At the rev-vdW-DF2 level, HfPtSSe₃ (space group P3m1) shows a volume of 23 Å³ per atom.

According to r²SCAN, YNbCoAu (space group Amm2) has a lattice constant a of 3.992 Å, a lattice constant b of 3.374 Å, a lattice constant c of 11.16 Å, a density of 9.672 g/cm³, a mean distance to the nearest neighbour of 2.655 Å and a shortest distance from Y to its first shell of neighbours of 2.627 Å.

At the GGA-PBE level, Fe₂Ir₃PdNi₂ (space group Pmm2) (remark: not the ground state) shows a spin polarisation near the Fermi level of -6.54 % and a largest spin moment on one atom of 2.950 μB.

At the PET-OMAD-S (machine-learned potential) level, Sn₂SbCl (space group P6̄m2) shows a shear modulus (Hill average) of 10.25 GPa, a Young's modulus (Hill average) of 28.30 GPa, an elastic constant C11 of 49.66 GPa, an elastic constant C12 of 32.04 GPa, an elastic constant C13 of 36.08 GPa and an elastic constant C33 of 47.18 GPa.